First-principles data

[vdW-DF2] ordered In₁.₅Al₂.₅N₃P [#156], neutral Al-on-In antisite (site 2 of 3), 64-atom cell, from the pure elements (remark: doubtful: it includes the strain energy of another functional's geometry): energy of formation = -4.07 eV
[PBEsol] YIrSi [Pnma], neutral Si vacancy, 24-atom cell, from the pure elements: energy of formation = 3.11 eV
[SOGGA] ordered In₀.₇₅Ga₀.₂₅Se₀.₅S₀.₅ [#6], neutral In-on-Ga antisite (next to 1 In and 3 S), 32-atom cell, from the pure elements (remark: doubtful: it includes the strain energy of another functional's geometry): energy of formation = 0.03 eV
[PBEsol] Cd5ZnS3Se3 [P3m1], neutral Cd vacancy (site 1 of 5), 36-atom cell, from the pure elements (remark: doubtful): energy of formation = 3.55 eV